Calculated properties

cubic Ba₂GaTaO₆ in Fm-3m, No. 225, temperature: 300 by Boltzmann equation in PET-MAD, on a structure that the potential relaxed and DFT didn't -> orientationally averaged κ_ph at T = 300 K from the BTE with MLIP force constants 9.61 W/(m K), κ_L along the highest-κ_L direction (BTE, MLIP, 300 K) 9.61 W/(m K), smallest eigenvalue of κ_lat (ML potential, phonon BTE, T = 300 K) 9.61 W/(m K), κ_L anisotropy (max/min) at 300 K from the phonon BTE with an ML potential 1.00, mean lattice contribution to the thermal conductivity at 300 K with all elements monoisotopic (Boltzmann equation, machine-learnt potential) 9.66 W/(m K), average phonon linewidth-to-frequency ratio at 300 K from the Boltzmann transport equation with a machine-learned interatomic potential 1.8 %
tetragonal ZnGa₂TiN₄ in I-4, No. 82, temperature: 300 by Boltzmann equation in PET-MAD, on a structure that the potential relaxed and DFT didn't -> orientationally averaged κ_ph at T = 300 K from the BTE with MLIP force constants 61.40 W/(m K), κ_L along the highest-κ_L direction (BTE, MLIP, 300 K) 62.30 W/(m K), smallest eigenvalue of κ_lat (ML potential, phonon BTE, T = 300 K) 59.61 W/(m K), κ_L anisotropy (max/min) at 300 K from the phonon BTE with an ML potential 1.05, mean lattice contribution to the thermal conductivity at 300 K with all elements monoisotopic (Boltzmann equation, machine-learnt potential) 65.52 W/(m K), average phonon linewidth-to-frequency ratio at 300 K from the Boltzmann transport equation with a machine-learned interatomic potential 0.6 %